| compound | system | method | remark | result |
|---|---|---|---|---|
| aq. reaction producing GeHF(OH)(SiH3) + SiH4 from H2O + GeHF(SiH3)2 | undissociated molecules at 1 mol/L in pure water, no explicit solvent | PBE0-D3(BJ)/SMD//B3LYP-D4 | checked against only a few measurements | Gibbs energy of reaction at 25 °C -19.5 kJ/mol |
| adsorbed XeF2 on an isolated S-deficient MoS2 monolayer, one out of every 16 upper-face S atoms being absent | coverage 0.72 per nm², intact | r2SCAN+rVV10 | at best metastable, as a reacted form is lower in r2SCAN+rVV10 | shortest nonbonded distance from adsorbate Xe to surface S 3.76 Å; largest change in Xe-F bond length on adsorption 0.006 Å |